{"formula": "clean (111) surface of copper", "case": "RuO4 adsorbed on a full inhibitor layer of methanethiol (bound by MeSH → CH3S* + ½ H2; 6.1 per nm²), 1.48 nm² cell", "xc": "transition-state theory on optB88-vdW//r2SCAN+rVV10", "remark": "not checked against measurements; the adsorbed precursor is ionized, so this holds only at about one per cell; with estimated vibrations", "Arrhenius activation energy for molecular desorption (250 °C) [eV]": 0.83, "log10 of the rate constant for non-dissociative desorption in s⁻¹ at 150 °C": 5.5, "log10 of the rate constant for non-dissociative desorption in s⁻¹ at 250 °C": 7.4, "log10 of the rate constant for non-dissociative desorption in s⁻¹ at 350 °C": 8.7}
{"formula": "clean (111) surface of platinum", "case": "MoO2Cl2 adsorbed on a full inhibitor layer of bis(dimethylamino)dimethylsilane (bound by SiMe2(NMe2)2 → SiC6H17N2* + ½ H2; 1.2 per nm²), 1.67 nm² cell", "xc": "transition-state theory on optB88-vdW//r2SCAN+rVV10", "remark": "not checked against measurements; with estimated vibrations", "Arrhenius activation energy for molecular desorption (400 °C) [eV]": 1.31, "log10 of the rate constant for non-dissociative desorption in s⁻¹ at 250 °C": 4.7, "log10 of the rate constant for non-dissociative desorption in s⁻¹ at 400 °C": 7.6, "log10 of the rate constant for non-dissociative desorption in s⁻¹ at 550 °C": 9.4}
{"formula": "a-Si3N4 with an areal density of 4.3 per nm² for NH2 and 4.3 per nm² for NH", "case": "TiI4 adsorbed, 1.16 nm² cell", "xc": "transition-state theory on r2SCAN+rVV10", "remark": "not checked against measurements; one patch of a glass that a learned potential made; the slab has a lower form", "Arrhenius activation energy for molecular desorption (250 °C) [eV]": 1.17, "log10 of the prefactor of molecular desorption in s⁻¹ at 250 °C": 17.9, "log10 of the rate constant for non-dissociative desorption in s⁻¹ at 150 °C": 3.9, "log10 of the rate constant for non-dissociative desorption in s⁻¹ at 250 °C": 6.6, "log10 of the rate constant for non-dissociative desorption in s⁻¹ at 350 °C": 8.4, "log10 of the rate constant for non-dissociative desorption in s⁻¹ at 450 °C": 9.7}
{"formula": "amorphous WO3 with 4.1 OH per nm² (a model of tungsten's native oxide), carrying the product of Mo(CO)6 → Mo(CO)5* + CO", "case": "H2 adsorbed, 1.46 nm² cell", "xc": "transition-state theory on optB88-vdW//r2SCAN+rVV10", "remark": "not checked against measurements; one patch of a glass that a learned potential made; the precursor's own reaction is doubtful", "Arrhenius activation energy for molecular desorption (250 °C) [eV]": 0.06, "log10 of the rate constant for non-dissociative desorption in s⁻¹ at 150 °C": 12.1, "log10 of the rate constant for non-dissociative desorption in s⁻¹ at 250 °C": 12.3, "log10 of the rate constant for non-dissociative desorption in s⁻¹ at 350 °C": 12.4, "log10 of the rate constant for non-dissociative desorption in s⁻¹ at 450 °C": 12.4}
{"formula": "methylated amorphous SiO2 with 2.8 Si-CH3/nm² and 1.4 OH/nm² (model of SiOCH)", "case": "benzenethiol adsorbed, 1.45 nm² cell", "xc": "transition-state theory on ωB97M-V//r2SCAN+rVV10", "remark": "not checked against measurements; one patch of a glass that a learned potential made; the slab may have a lower form", "Arrhenius activation energy for molecular desorption (250 °C) [eV]": 0.77, "log10 of the rate constant for non-dissociative desorption in s⁻¹ at 150 °C": 7.8, "log10 of the rate constant for non-dissociative desorption in s⁻¹ at 250 °C": 9.6, "log10 of the rate constant for non-dissociative desorption in s⁻¹ at 350 °C": 10.8, "log10 of the rate constant for non-dissociative desorption in s⁻¹ at 450 °C": 11.6}
{"formula": "amorphous Al2O3 film surface with an areal OH density of 7.2/nm²", "case": "bis(ethylbenzene)molybdenum adsorbed on a full inhibitor layer of (dimethylamino)trimethylsilane (bound by SiMe3(NMe2) + H* → SiC3H9* + C2H7N; 2.7 per nm²), less one molecule per cell,, 1.11 nm² cell", "xc": "transition-state theory on rev-vdW-DF2//r2SCAN+rVV10", "remark": "not checked against measurements; crowded by its periodic images; one patch of a glass that a learned potential made; the slab has a lower form; with estimated vibrations", "Arrhenius activation energy for molecular desorption (250 °C) [eV]": 0.72, "log10 of the rate constant for non-dissociative desorption in s⁻¹ at 150 °C": 9.9, "log10 of the rate constant for non-dissociative desorption in s⁻¹ at 250 °C": 11.6, "log10 of the rate constant for non-dissociative desorption in s⁻¹ at 350 °C": 12.6}
{"formula": "amorphous TiO2 with 4.1 OH per nm²", "case": "tetraisopropoxohafnium adsorbed, 1.46 nm² cell", "xc": "transition-state theory on HSE06-D3(BJ)//r2SCAN+rVV10", "remark": "not checked against measurements; one patch of a glass that a learned potential made", "Arrhenius activation energy for molecular desorption (250 °C) [eV]": 2.86, "log10 of the rate constant for non-dissociative desorption in s⁻¹ at 150 °C": -10.6, "log10 of the rate constant for non-dissociative desorption in s⁻¹ at 250 °C": -4.1, "log10 of the rate constant for non-dissociative desorption in s⁻¹ at 350 °C": 0.3, "log10 of the rate constant for non-dissociative desorption in s⁻¹ at 450 °C": 3.5}
{"formula": "bare TiN(100) slab", "case": "MoCl5 adsorbed on a full inhibitor layer of HCOOH (bound by HCOOH → CHO2* + ½ H2; 5.6 per nm²), 1.78 nm² cell", "xc": "transition-state theory on r2SCAN+rVV10", "remark": "not checked against measurements; each molecule is taken to wait as the bound ion; the adsorbed precursor is ionized, so this holds only at about one per cell; with estimated vibrations", "Arrhenius activation energy for molecular desorption (400 °C) [eV]": 1.43, "log10 of the prefactor of molecular desorption in s⁻¹ at 400 °C": 16.8, "log10 of the rate constant for non-dissociative desorption in s⁻¹ at 250 °C": 3.0, "log10 of the rate constant for non-dissociative desorption in s⁻¹ at 400 °C": 6.1, "log10 of the rate constant for non-dissociative desorption in s⁻¹ at 550 °C": 8.1}
{"formula": "clean (110) surface of molybdenum", "case": "MoCl5 adsorbed, 1.12 nm² cell", "xc": "transition-state theory on optB88-vdW//r2SCAN+rVV10", "remark": "not checked against measurements; a lower, reacted state exists; its electronic state is in doubt", "Arrhenius activation energy for molecular desorption (250 °C) [eV]": 6.13, "log10 of the rate constant for non-dissociative desorption in s⁻¹ at 150 °C": -55.3, "log10 of the rate constant for non-dissociative desorption in s⁻¹ at 250 °C": -41.3, "log10 of the rate constant for non-dissociative desorption in s⁻¹ at 350 °C": -31.8, "log10 of the rate constant for non-dissociative desorption in s⁻¹ at 450 °C": -25.0}
{"formula": "bare WC(0001), ending in W", "case": "MoOCl4 adsorbed, 0.88 nm² cell", "xc": "transition-state theory on optB88-vdW//r2SCAN+rVV10", "remark": "not checked against measurements", "Arrhenius activation energy for molecular desorption (250 °C) [eV]": 3.53, "log10 of the rate constant for non-dissociative desorption in s⁻¹ at 150 °C": -25.0, "log10 of the rate constant for non-dissociative desorption in s⁻¹ at 250 °C": -17.0, "log10 of the rate constant for non-dissociative desorption in s⁻¹ at 350 °C": -11.5, "log10 of the rate constant for non-dissociative desorption in s⁻¹ at 450 °C": -7.6}
{"formula": "clean (0001) surface of ruthenium", "case": "methoxo(methyl)bis(methylcyclopentadienyl)hafnium adsorbed on a full inhibitor layer of acetylacetone (enol) (bound by Hacac → C5H7O2* + ½ H2; 2.5 per nm²), 1.57 nm² cell", "xc": "transition-state theory on optB88-vdW//r2SCAN+rVV10", "remark": "not checked against measurements; with estimated vibrations", "Arrhenius activation energy for molecular desorption (250 °C) [eV]": 1.09, "log10 of the rate constant for non-dissociative desorption in s⁻¹ at 150 °C": 5.7, "log10 of the rate constant for non-dissociative desorption in s⁻¹ at 250 °C": 8.2, "log10 of the rate constant for non-dissociative desorption in s⁻¹ at 350 °C": 9.9}
{"formula": "clean (110) surface of tungsten", "case": "(ethylcyclopentadienyl)(pyrrolyl)ruthenium adsorbed, 1.13 nm² cell", "xc": "transition-state theory on optB88-vdW//r2SCAN+rVV10", "remark": "not checked against measurements; crowded by its periodic images; the adsorbed molecule has a nearly broken bond", "Arrhenius activation energy for molecular desorption (250 °C) [eV]": 4.88, "log10 of the rate constant for non-dissociative desorption in s⁻¹ at 150 °C": -39.7, "log10 of the rate constant for non-dissociative desorption in s⁻¹ at 250 °C": -28.6, "log10 of the rate constant for non-dissociative desorption in s⁻¹ at 350 °C": -21.0, "log10 of the rate constant for non-dissociative desorption in s⁻¹ at 450 °C": -15.6}
{"formula": "amorphous HfO2 with 6.7 OH per nm²", "case": "dichlorobis(cyclopentadienyl)hafnium adsorbed on a full inhibitor layer of acetic acid (bound by AcOH + OH* → C2H3O2* + H2O; 6.7 per nm²), 1.19 nm² cell", "xc": "transition-state theory on rev-vdW-DF2//r2SCAN+rVV10", "remark": "not checked against measurements; one patch of a glass that a learned potential made; with estimated vibrations", "Arrhenius activation energy for molecular desorption (250 °C) [eV]": 0.72, "log10 of the rate constant for non-dissociative desorption in s⁻¹ at 150 °C": 9.1, "log10 of the rate constant for non-dissociative desorption in s⁻¹ at 250 °C": 10.7, "log10 of the rate constant for non-dissociative desorption in s⁻¹ at 350 °C": 11.8}
{"formula": "Cu2O(100) slab with 5.6 bridge-bonded OH per nm² (native Cu oxide model)", "case": "ethanol adsorbed, 1.43 nm² cell", "xc": "transition-state theory on HSE06-D3(BJ)//r2SCAN+rVV10", "remark": "not checked against measurements", "Arrhenius activation energy for molecular desorption (250 °C) [eV]": 0.64, "log10 of the rate constant for non-dissociative desorption in s⁻¹ at 150 °C": 8.9, "log10 of the rate constant for non-dissociative desorption in s⁻¹ at 250 °C": 10.4, "log10 of the rate constant for non-dissociative desorption in s⁻¹ at 350 °C": 11.4, "log10 of the rate constant for non-dissociative desorption in s⁻¹ at 450 °C": 12.1}
{"formula": "bare Si0.5Ge0.5(100), with buckled dimers (p(2×2))", "case": "methylsilane adsorbed, 1.22 nm² cell", "xc": "transition-state theory on rev-vdW-DF2//r2SCAN+rVV10", "remark": "not checked against measurements; one random arrangement of the alloy", "Arrhenius activation energy for molecular desorption (250 °C) [eV]": 0.41, "log10 of the rate constant for non-dissociative desorption in s⁻¹ at 150 °C": 10.8, "log10 of the rate constant for non-dissociative desorption in s⁻¹ at 250 °C": 11.8, "log10 of the rate constant for non-dissociative desorption in s⁻¹ at 350 °C": 12.4, "log10 of the rate constant for non-dissociative desorption in s⁻¹ at 450 °C": 12.8}
{"formula": "Si(100)-2×1:Cl, with a single Cl on every dimer atom", "case": "SiH4 adsorbed, 1.18 nm² cell", "xc": "transition-state theory on optB88-vdW//r2SCAN+rVV10", "remark": "not checked against measurements", "Arrhenius activation energy for molecular desorption (250 °C) [eV]": 0.08, "log10 of the rate constant for non-dissociative desorption in s⁻¹ at 150 °C": 12.0, "log10 of the rate constant for non-dissociative desorption in s⁻¹ at 250 °C": 12.2, "log10 of the rate constant for non-dissociative desorption in s⁻¹ at 350 °C": 12.3, "log10 of the rate constant for non-dissociative desorption in s⁻¹ at 450 °C": 12.4}